Simulation summary

At the r²SCAN level, tetragonal ScAg₂Au in I-4m2 shows a states at the Fermi level of 0.44 per eV per atom. At the r²SCAN level, VPd5Au4 in P4/mmm shows a states at the Fermi level of 0.62 per eV per atom. According to r²SCAN, cubic Sm₂Ru₃Sn₅ in I-43m has a states at the Fermi level of 0.79 per eV per atom. At the r²SCAN level, cubic Na₁₄Ba₁₄CaN₆ in Fm-3m shows a states at the Fermi level of 0.53 per eV per atom. According to r²SCAN, tetragonal Ca₂Pt₄AgGa₃ in P-4m2 has a states at the Fermi level of 0.35 per eV per atom. At the r²SCAN level, monoclinic Sc₅O in C2/c shows a states at the Fermi level of 0.85 per eV per atom. At the r²SCAN level, orthorhombic Y₃Pd₂Ag₂ in Cmmm shows a states at the Fermi level of 0.61 per eV per atom. According to r²SCAN, BaFe2Ga3 in Cmcm has a states at the Fermi level of 0.55 per eV per atom. According to r²SCAN, LaPdCuAl5 in Imm2 has a states at the Fermi level of 0.31 per eV per atom. At the r²SCAN level, NdPt2Si2 in P4/nmm shows a states at the Fermi level of 0.45 per eV per atom. According to r²SCAN, Hf3Si in Pm-3m has a states at the Fermi level of 0.60 per eV per atom. At the r²SCAN level, Ca2CoZnC in P4/mmm shows a states at the Fermi level of 0.46 per eV per atom. According to r²SCAN, rhombohedral Ti₂CN in R-3m has a states at the Fermi level of 0.33 per eV per atom. At the r2SCAN+rVV10 level, Sr6Sb2ON in Fm-3m shows a states at the Fermi level of 0.22 per eV per atom. According to r²SCAN, orthorhombic ScNb₅Mo₆ in Immm has a states at the Fermi level of 0.88 per eV per atom. At the r²SCAN level, rhombohedral Ca₃Y₅Se₈ in R-3m shows a states at the Fermi level of 0.33 per eV per atom.